When the tetragonal P42/nmc phase of Hf<sub>0.5</sub>Zr<sub>0.5</sub>O<sub>2</sub> with Sr on 3.12% of the cation sublattice, 1.56% of O sites vacant for charge compensation and a further 3.12% vacant without compensation (zero pressure, one Zr<sub>16</sub>Hf<sub>15</sub>SrO<sub>61</sub> SQS) is calculated with r2SCAN+rVV10 (remark: the tetragonal cell is distorted, and is tetragonal only on average), the average Born effective charge of Sr is 2.60 e, the average Born effective charge of Hf is 5.34 e, the average Born effective charge of Zr is 5.09 e and the average Born effective charge of O is -2.69 e.
We ran r2SCAN+rVV10 on polar o-HfO<sub>2</sub> co-doped on the cation sublattice with Sr (6.25%) and W (6.25%) (zero pressure, one Hf<sub>28</sub>Sr<sub>2</sub>W<sub>2</sub>O<sub>64</sub> SQS) and found that its average Born effective charge of Sr is 2.64 e, its average Born effective charge of Hf is 5.24 e, its average Born effective charge of W is 6.61 e and its average Born effective charge of O is -2.58 e.